DFT (r2SCAN) gives the CoCu (11$\bar{2}$0) surface in P$\bar{6}$m2 (3.7 Å film) a magnetic moment of 0.9 μB per atom.